Computed values

At the the learned potential PET-MAD, at its own relaxed structure and not DFT's level, GaTiPt2 (Fm-3m) shows a MLIP-relaxed volume of 15.15 Å³/atom, an energy of formation from structural optimisation using only a machine-learning force field of -0.839 eV atom⁻¹ and an energy above hull after MLIP-only relaxation of 47 meV atom⁻¹.
According to a learned potential, which relaxed it where DFT didn't, Dy2NiCu2Ge5 (P4mm) has a MLIP-relaxed volume of 17.19 Å³/atom, an energy of formation from structural optimisation using only a machine-learning force field of -0.476 eV atom⁻¹ and an energy above hull after MLIP-only relaxation of 103 meV atom⁻¹.
According to a learned potential, which relaxed it where DFT didn't, TaSn2CoS8 (Pm) has a MLIP-relaxed volume of 20.22 Å³/atom, an energy of formation from structural optimisation using only a machine-learning force field of -0.651 eV atom⁻¹ and an energy above hull after MLIP-only relaxation of 37 meV atom⁻¹.
At the the learned potential PET-MAD, at its own relaxed structure and not DFT's level, K2Na3Nb3O10 (Cm) shows a MLIP-relaxed volume of 12.77 Å³/atom, an energy of formation from structural optimisation using only a machine-learning force field of -2.547 eV atom⁻¹ and an energy above hull after MLIP-only relaxation of 78 meV atom⁻¹.
According to the learned potential PET-MAD, at its own relaxed structure and not DFT's, Cu11Cs2Se7 (P1) has a MLIP-relaxed volume of 21.00 Å³/atom, an energy of formation from structural optimisation using only a machine-learning force field of -0.322 eV atom⁻¹ and an energy above hull after MLIP-only relaxation of 84 meV atom⁻¹.
At the the learned potential PET-MAD, at its own relaxed structure and not DFT's level, AuBi2Te5 (R-3m) shows a MLIP-relaxed volume of 31.98 Å³/atom, an energy of formation from structural optimisation using only a machine-learning force field of -0.144 eV atom⁻¹ and an energy above hull after MLIP-only relaxation of 68 meV atom⁻¹.
At the a learned potential, which relaxed it where DFT didn't level, In2Hf4N3 (R-3m) shows a MLIP-relaxed volume of 15.29 Å³/atom, an energy of formation from structural optimisation using only a machine-learning force field of -1.326 eV atom⁻¹ and an energy above hull after MLIP-only relaxation of 36 meV atom⁻¹.
At the the learned potential PET-MAD, at its own relaxed structure and not DFT's level, ZrSbF7 (P2_1) shows a MLIP-relaxed volume of 16.07 Å³/atom, an energy of formation from structural optimisation using only a machine-learning force field of -3.288 eV atom⁻¹ and an energy above hull after MLIP-only relaxation of 62 meV atom⁻¹.